Computed values

formula	symmetry	case	theory	remark	result
gas-phase protolysis Co(tmeda)Cl2 + HCOOH → Co(tmeda)(HCOO)Cl + HCl	-	tmeda: tetramethylethylenediamine	ωB97X-D3(BJ)	-	Co-Cl distance (reacting bond in the first reactant) 2.21 Å; Co-Cl Mayer bond order (reacting bond in the first reactant) 0.85; Hirshfeld charge on the Co in the first reactant 0.26 e; H-O distance (reacting bond in the second reactant) 0.97 Å; H-O Mayer bond order (reacting bond in the second reactant) 0.95
adsorbed CH3NCH2 on Si-terminated tetragonal MoSi2(112)	-	-	rev-vdW-DF2	this method missed its lab check on binding energies	harmonic free energy of adsorption at 10 Pa (200 °C) -0.27 eV; harmonic free energy of adsorption at 10 Pa (300 °C) 0.01 eV; harmonic free energy of adsorption at 10 Pa (400 °C) 0.28 eV
α-cristobalite SiO2(101) with 4.9 single silanols per nm²	-	etch step (*O)GeF3 + HCl(g) → *OH + GeClF3(g) (HCl breaking the last Ge-O back bond; once the site has reacted with 2 HF; Ge in place of the reacting Si atom; the site also has a dative bond to *OH), 1.63 nm² cell	rev-vdW-DF2//r2SCAN+rVV10	r2SCAN+rVV10 missed its lab check on barriers	activation barrier (from the adsorbed state) 0.92 eV; transition-state energy (relative to the separated reactants) 0.56 eV; reverse barrier (from the adsorbed products) 1.15 eV
[VO(O2)(H2O)4]⁺ cation in water	-	distorted pentagonal bipyramidal, singlet, ligand bound by 2 O; ligand, in any protonation state: peroxide	B3LYP-D4/C-PCM with no outer waters	-	O-H bond length of the most positive H 0.972 Å; zero-point energy 290.7 kJ/mol; coordination number of V 7
the aqueous equilibrium [GaCl3(H2O)] + Cl⁻ ⇌ [GaCl4]⁻ + H2O	-	-	LC-ωPBE-D3(BJ)/SMD//B3LYP-D4 with no outer waters	the same calculation in ωB97M-V/SMD missed its lab check; the method's mean absolute error on like measurements is 8.8 log units	log10 of the binding constant at 25 °C 13.2
an O vacancy near the interface of amorphous SiO2 on amorphous InGaZnO4 (model 2)	-	6.6 Å into the amorphous InGaZnO4 from interface 1, at a site bonded to 3 Ga + 1 In	HISS	one site in one model; shallow levels aren't counted; a nearby site is lower; a lower state of another sort isn't counted; a lower structure may be missing	stable charge with the Fermi level at the VBM of amorphous InGaZnO4 2 e; stable charge with the Fermi level at the CBM of amorphous InGaZnO4 0.00 e
amorphous In-Ga-Zn-O (In:Ga:Zn = 1:1:2)	-	O atom (of a hydroxyl; neighbours Ga at 1.88 Å (which has 4 O), Zn at 2.04 Å (4 O); H at 0.981 Å; 0.98 Å from the defect) at interstitial H (charge +1; as a hydroxyl; nearest metals Ga at 2.3 Å, Zn at 2.4 Å, Ga at 2.7 Å, Zn at 2.9 Å and Ga at 3.6 Å)	LAK ΔSCF on r2SCAN geometries	a learned potential made the glass; without the cell's charged background, about 0.2 eV higher per unit of positive charge	core-level O 1s binding-energy shift (relative to its element's mean in the defect-free film) 1.56 eV
trigonal NaCu4S4	P-3m1, No. 164	r2SCAN-optimized geometry	LAK	-	ballistic conductance per area (across the (0001) plane) 0.0216 ×10¹⁵ S/m²; ballistic conductance per area (across the (10-10) plane) 0.342 ×10¹⁵ S/m²; ballistic conductance per area (across the (11-20) plane) 0.342 ×10¹⁵ S/m²; ballistic conductance per area (across the (10-11) plane) 0.330 ×10¹⁵ S/m²
surface reaction CHNH_ads → CH_ads + NH_ads over Ru(10-11)	-	-	optB88-vdW//rev-vdW-DF2	not checked against measurements	reaction energy (each species adsorbed separately) -1.05 eV
InP	-	O_{P} center	HSE06 hybrid DFT	not converged with the cell's size; this method missed its lab check	transition level above valence band (+1/0) 0.99 eV; transition level below conduction band (+1/0) 0.43 eV
gas-phase dissociation CF2ClCF2Cl⁻ (much stretched) → CF2ClCF2 + Cl⁻	-	parent molecule: 1,2-dichlorotetrafluoroethane	ωB97M-V//ωB97X-D3(BJ)	not checked against measurements	dissociation energy at 0 K 0.75 eV
gas-phase dissociative ionization e⁻ + ZnEt(NHtBu) → ZnEt + NHtBu⁺ (rearranged) + 2 e⁻	-	-	B2GP-PLYP-D3(BJ)//ωB97X-D3(BJ)	not checked against measurements	thermochemical threshold energy at 0 K 8.25 eV